HISS predicts that ZrTi3S8 in R-3m has a calculated minimum direct band gap of 0.769 eV.

r²SCAN predicts that CuZr2Sb3 in P-4m2 has a D(E) averaged from about 0.2 eV below to about 0.2 eV above E$_{F}$ of 0.486 states/eV per atom, a modulus of rigidity (Hill average) of 46.81 GPa, an E$_{VRH}$ of 120.9 GPa, an elastic constant C$_{11}$ of 150.4 GPa, an elastic constant C$_{12}$ of 71.30 GPa and an elastic constant C$_{13}$ of 65.76 GPa.

GGA-PBEsol gives AuCdCs$_{2}$I in P4/nmm, #129 (under 4 GPa pressure) a calculated E$_{gap}$ of 0.00 eV.

GGA-PBEsol predicts that Zr5MoSi4 in P4/m has a wavenumber of the lowest-lying optical phonon at the Brillouin zone centre (negative if imaginary) of 121.2 cm⁻¹, a phonon-limited basal-plane resistivity at room temperature of 17.92 μΩ-cm, a ρ$_{c}$ (phonon-limited, 300 K) of 19.94 μΩ-cm, an electron-phonon interaction constant lambda of 0.206 and an average distance an electron travels between collisions at room temperature of 10.76 nm.

r²SCAN gives AlCaRhSi$_{2}$ in I-4m2, #119 an E$_{f}$ of -0.72 eV atom⁻¹.

BEEF-vdW predicts that rhombohedral antimony(III) telluride in R-3m, #166 (strained +1.2% in shear between [11-20] and [0001]) has a wavenumber of the lowest-lying optical phonon at the Brillouin zone centre (negative if imaginary) of 42.41 cm⁻¹.

PET-OMat-S (machine-learned potential) gives HgMn$_{3}$Te$_{4}$ in P1, #1 an E$_{f}$ of -0.11 eV atom⁻¹.

r²SCAN gives BaGaIrNi in R3m, #160 a ρ$_{0λ}$ within the basal plane of 25.98 10⁻¹⁶ Ω m² and a ρλ product along [001] of 133.6 10⁻¹⁶ Ω m².

r²SCAN predicts that mercury(II) molybdate in C2/c, #15 (remark: without LO-TO splitting) has a maximum zone-center phonon frequency (no LO-TO splitting) of 932 cm⁻¹.

r2SCAN+D3(BJ) predicts that CsIO$_{6}$Ti in P312, #149 ((0001)-plane biaxial strain: -2%) has a V/N of 16.8 Å³ per atom.

r²SCAN predicts that FeIr$_{5}$ in Cmmm, #65 (uniaxial [100] strain of -1.2%) has a lattice parameter a of 3.789 angstrom, a lattice parameter b of 11.49 angstrom, a c-axis length of 3.830 angstrom, a density of 20.26 g/cm³, an avg. NN distance r$_{NN}$ of 2.684 angstrom and a minimum first-shell distance around Fe of 2.691 angstrom.

OFR2 predicts that As$_{4}$Ga$_{2}$SiZn in I-42m, #121 ((100)-plane biaxial strain: -1%) has an energy difference ΔE with respect to the unstrained lattice of 2.026 meV per atom and an average in-plane stress (tensile positive) of -1.297 GPa.

r²SCAN predicts that Ba2RuInO6 in Fm-3m (+1.5% biaxial strain in the (111) plane) (remark: not the ground state) has a calculated E$_{gap}$ of 1.11 eV.

MACE-MPA-0 (machine-learned potential) gives C$_{7}$Ge$_{3}$Si$_{4}$ in R3m, #160 a modulus of rigidity (Hill average) of 134.2 GPa, an E$_{VRH}$ of 326.0 GPa, an elastic constant C$_{11}$ of 384.1 GPa, an elastic constant C$_{12}$ of 112.5 GPa, an elastic constant C$_{13}$ of 66.65 GPa and an elastic constant C$_{33}$ of 454.9 GPa.

DD-PBE0 predicts that K3Cu3P2 in R-3m (at 1 GPa) has a calculated minimum direct band gap of 2.174 eV.

GGA-PBEsol gives As$_{5}$Ga$_{6}$InSb$_{2}$ in Imm2, #44 (under 4.5 GPa pressure) a wavenumber of the lowest-lying optical phonon at the Brillouin zone centre (negative if imaginary) of 17.93 cm⁻¹.

LDA predicts that L13 CuPt$_{3}$ has a D(E) averaged from about 0.2 eV below to about 0.2 eV above E$_{F}$ of 0.785 states/eV per atom and a ⟨v$_{F}$⟩ of 5.248 10⁵ m/s.

r²SCAN predicts that O$_{6}$PbRaW in P312, #149 has a wavenumber of the lowest-lying optical phonon at the Brillouin zone centre (negative if imaginary) of 34.40 cm⁻¹, a one-third of the trace of the high-frequency dielectric tensor of 4.467 and a mean long-wavelength refractive index of 2.114.

HSE gives Ba$_{2}$IrO$_{6}$Zn in Fm-3m, #225 (under 6 GPa pressure) (remark: not the ground state) a net magnetization of 0.30 μB per atom.

HSE gives KLi$_{2}$RbS$_{2}$ in P4mm, #99 a calculated minimum direct band gap of 3.954 eV.

WC predicts that aluminum monoxycarbide in R-3m, #166 has a conduction-band effective mass of 0.27 m0.

HSEsol+SOC predicts that MoO2I2 in C2/c (at 6 GPa) has a calculated E$_{gap}$ of 0.00 eV.

HSE gives AlAs$_{3}$BIn in Pmn2$_{1}$, #31 a calculated minimum direct band gap of 1.026 eV and a direction-averaged hole mass m$_{h}$ (harmonic mean) of 0.177 m0.

RS-DDH gives Lu$_{2}$MgO$_{6}$Si in R-3, #148 a calculated minimum direct band gap of 7.776 eV.

PET-OMat-S (machine-learned potential) gives wurtzite magnesium selenide in P6$_{3}$mc, #186 a V/N of 27.0 Å³ per atom.

GGA-PBEsol predicts that Ca$_{3}$Cu$_{2}$ in P-3m1, #164 has an elastic constant C$_{33}$ of 45.55 GPa, an elastic constant C$_{44}$ of 17.54 GPa, an intraband plasma frequency ω$_{p}$ (isotropic average) of 3.838 eV, a ħω_p,ab of 3.606 eV, an ω$_{p}$ ∥ c of 4.265 eV and an orientationally averaged ρλ figure of merit of 14.44 10⁻¹⁶ Ω m².

GGA-PBEsol gives layered lithium niobite (uniaxial [11-20] strain of +1%) a wavenumber of the lowest-lying optical phonon at the Brillouin zone centre (negative if imaginary) of 68.45 cm⁻¹, a lattice thermal conductivity at room temperature, averaged over x, y and z of 20.02 W/mK, a basal-plane (⊥ c) lattice thermal conductivity at room temperature of 27.73 W/mK, a lattice thermal conductivity parallel to c (300 K) of 4.602 W/mK and a lattice thermal conductivity (κ$_{xx}$ + κ$_{yy}$ + κ$_{zz}$)/3 at room temperature with one isotope per element of 20.35 W/mK.

BEEF-vdW gives InRu$_{2}$Y$_{3}$ in P4/mmm, #123 ((110)-plane biaxial strain: -2%) a V/N of 21.9 Å³ per atom.

PET-MAD-S 1.6 (machine-learned potential) gives Cd$_{3}$MgO$_{6}$Zn$_{2}$ in P3m1, #156 a V/N of 13.9 Å³ per atom.

GGA-PBEsol gives BaCaGa$_{4}$O$_{8}$ in Imm2, #44 (under 20 GPa pressure) (remark: without LO-TO splitting) a maximum zone-center phonon frequency (no LO-TO splitting) of 827 cm⁻¹.

HSE gives HgK$_{2}$S$_{4}$Si in I-42m, #121 a conduction-band effective mass of 0.27 m0.

LDA predicts that Mg$_{4}$RhZn in P4/mmm, #123 has an E$_{f}$ of -0.22 eV atom⁻¹.